| Compound | System | Theory | Remark | Log10 of the desorption rate constant in s⁻¹ (200 °C) | Log10 of the desorption rate constant in s⁻¹ (300 °C) | Log10 of the desorption rate constant in s⁻¹ (400 °C) |
|---|---|---|---|---|---|---|
| HMe-amd adsorbed on Al/Ru-terminated RuAl(110) | HMe-amd: N,N'-dimethylacetamidine | detailed balance with unit sticking on rev-vdW-DF2 | this method missed its lab check on binding energies | -1.3 | 2.4 | 4.9 |
| CpH adsorbed on Al/Cu-terminated η2-CuAl(001) (axes b < c < a) | - | detailed balance with unit sticking on optB88-vdW//rev-vdW-DF2 | the same calculation in rev-vdW-DF2 missed its lab check on binding energies | 0.2 | 3.3 | 5.4 |
| Cu(Me-amd) adsorbed on Al/Cu-terminated θ-CuAl2(101) | Me-amd: N,N'-dimethylacetamidinate | detailed balance with unit sticking on optB88-vdW//rev-vdW-DF2 | the same calculation in rev-vdW-DF2 missed its lab check on binding energies | -30.3 | -21.7 | -15.6 |
| Al(CH3)2Cp adsorbed on Al-terminated Ni2Al3(10-11) | - | detailed balance with unit sticking on rev-vdW-DF2 | this method missed its lab check on binding energies; an adsorbate's ring lies on the surface, and has nearly left its metal | 0.0 | 3.6 | 6.0 |